r2SCAN+rVV10 gives a surface O atom (bonded to H and Al, and to In of the adsorbate; donating an H bond to O; level with the adsorbate-free surface's top heavy atom) beside the adsorbed product of the step O-H* + InMe3 → O-InMe2* + CH4 on AlN(10-10), with one OH on each top Al and one H on each top N (coverage 1.08 per nm²) (remark: the surface is metastable, as it has a lower form; the product may have lower forms) an interatomic distance between bonded O and H atoms of 0.98 Å, an interatomic distance between bonded O and Al atoms of 1.77 Å, a d(O–In_ads) of 2.32 Å and a H···O distance of the donated hydrogen bond of 1.99 Å.

DD-PBE0 + transition-state theory with r2SCAN prefactors gives amorphous Ga2O3 containing an H_i defect (mean value over the sites) (remark: a learned potential made the glass; not checked against measurements; in r2SCAN it would probably ionise first at some sites) a log₁₀ Γ (Γ in s⁻¹), minimum-barrier H hop between metal sites, charge -1, T = 100 °C of 0.9.

transition-state theory with Eckart tunneling on PBE0-D3(BJ)//ωB97X-D3(BJ) predicts that the gas-phase protolysis Pt(CH3)3Cp + CH3C(O)OH → Pt(CH3C(O)O)(CH3)2Cp + CH4 (remark: the same calculation in ωB97M-V missed its lab check on rates) has a log10(k∞/cm³ molecule⁻¹ s⁻¹) at 100 °C of -31.0, a log10(k∞/cm³ molecule⁻¹ s⁻¹) at 200 °C of -27.9, a log10(k∞/cm³ molecule⁻¹ s⁻¹) at 300 °C of -25.8 and a log10(k∞/cm³ molecule⁻¹ s⁻¹) at 400 °C of -24.2.

r2SCAN (VASP) predicts that Cu on Au's site at the coherent twin boundary on (111) in Au in Fm-3m (remark: not checked against measurements) has an E_seg at the site nearest the fault plane, negative for binding of 0.016 eV and an E_seg at the most stable site near the fault, negative for binding of 0.010 eV.

HSE06 on r2SCAN+rVV10 geometries gives Y-doped monoclinic HfO2 (P21/c) with 12.5% of the cation sites substituted, charge-compensating vacancies on 3.12% of the O sites and the dopants clustered on neighbouring sites (Hf28Y4O62 supercell, zero stress) (remark: not checked against measurements) a highest occupied electronic level measured from that of the polar Pca2_1 structure, with energies lined up at the anions of -0.01 eV and a ΔE_CBM vs polar Pca21 phase (anion alignment) of -0.34 eV.

r2SCAN with HSE06 band edges gives a platinum interstitial (Pt_{i}) in cubic lanthana (optimal growth conditions for doping, Pt at 0 eV on a chemical-potential scale where the pure element is 0) (remark: a lower state may be missing; the defect may not keep this charge in a larger cell; an unsure finite-size correction; not checked against measurements) an energy of formation for net charge +5 with the electron chemical potential at the VBM of -3.86 eV.

HSE06 gives phosphorus substituting for oxygen (P_{O}) in bixbyite scandia a d_min(P–O), q = +7 of 1.52 Å and a Δr(P) from the lattice site, q = +7 of 2.19 Å.

HISS gives O_i near the SiO2/Al0.25Ga0.75N interfaces (polar faces of Al0.25Ga0.75N) (0.3 Å into the amorphous SiO2 from interface 2, the N face, (000-1), of Al0.25Ga0.75N against SiO2, bonded to 1 Ga + 1 O + 1 Si at charge +2, bonded to 1 Ga + 1 Si at charge -2, Fermi level at the VBM of Al0.25Ga0.75N, against O2 molecules) (remark: one site in one model; its depth differs with its charge; not checked against measurements) an E^f (q = -1) of 3.85 eV.

r2SCAN+rVV10 predicts that a single Pd adatom at a close-packed step on vicinal Ir(100) (remark: this method missed its lab check on barriers) has a terrace hopping barrier, upper terrace of 0.896 eV, an Ea for hopping along the step foot of 0.598 eV, a step-descent barrier by hopping, from the upper step edge of 1.148 eV and an additional step-edge barrier for hopping down, taken as descent saddle energy minus terrace saddle energy of 0.222 eV.

harmonic transition-state theory on RPBE//rev-vdW-DF2 predicts that the reaction MoCp2Cl2* → MoCpCl2* + (Cp)* on Mo(110) precovered with 6.8 Cl per nm² (1.75 nm² surface supercell) (remark: an adsorbed state may be short-lived; the path may rise further; only an estimate, as no saddle converged; may be too fast, as any rise to the separated fragments isn't counted; the reactant is unbound in this method, so this means little) has a log₁₀ of the forward rate constant kf (s⁻¹) at 200 °C of -6.2, a log₁₀ of the forward rate constant kf (s⁻¹) at 300 °C of -3.0 and a log₁₀ of the forward rate constant kf (s⁻¹) at 400 °C of -0.7.

PBEsol on r2SCAN geometries gives one extra W atom in 7% F fluorosilicate glass (SiOF) (+2 charge state, Fermi level at the middle of the gap, averaged over supercells using the most stable site in each) (remark: not checked against measurements; the glass is a bond-switching model) an E_sol vs. bulk W of 7.89 eV and an incorporation energy relative to an isolated W atom of -1.25 eV.

HSE06 on r2SCAN geometries gives an O atom (bonded to 1 In, 1 Ga and 1 Zn at 1.90 to 2.09 Å) in a-InGaZnO (In:Ga:Zn = 2:3:1) (pristine, quenched model 6) (remark: such values missed their lab check; a learned potential made the glass) an oxygen-17 quadrupolar coupling C_Q of 3.89 MHz.

r²SCAN predicts that the Si dangling bond with one Ge, one O and one Si neighbour near the interface of HfO2/SiO2 on (001)-oriented Si0.5Ge0.5 strained to Si (0.4 Å into the Si0.5Ge0.5 from interface 4, the lower (001) face of Si0.5Ge0.5 against SiO2, total charge 0, reaction: among the atoms of Si• + HF, a step that breaks Hf-F and forms Si-F) (remark: one path at one site in one model; a more direct path may be much lower; the reactants have a lower arrangement; not checked against measurements) has an activation barrier in the forward direction of 1.63 eV.

HSE06 predicts that mercury substituting for silicon (Hg_{Si}) in α-quartz silica in P3221 (charge -1, spin 1/2, about C2 symmetry, nucleus: O with 1 Si at 1.58 Å and 1 Hg at 2.20 Å, 2.2 Å from the atom with the most spin, mean of 2 alike) (remark: the sign means little, as η is near 1) has a ¹⁷O CQ of -5.31 MHz and a quadrupole asymmetry parameter of 0.94.

ωB97X-D3(BJ) gives the proton-transfer transition state of the gas-phase ligand exchange Ta(CH3)3Cl2 + CH3C(O)OH → Ta(CH3C(O)O)(CH3)2Cl2 + CH4 (singlet PES) an imaginary frequency magnitude of 787 1/cm and a Hirshfeld group charge Q of the atoms originating from the first reactant of -0.10 e.

HISS gives phosphorus substituting for oxygen (P_{O}) in tetragonal rutile tin dioxide (spin-polarized, total moment 1 μB at charge state +4 and 0 μB at charge state +3) (remark: it has rearranged away from the named sites; one charge is never the lowest (negative U); the same atoms are lower as another defect; an unsure charge correction; this method missed its lab check) a (3+/4+) thermodynamic transition level above the valence band edge of 3.22 eV and a (3+/4+) thermodynamic transition level below the conduction band edge of 0.83 eV.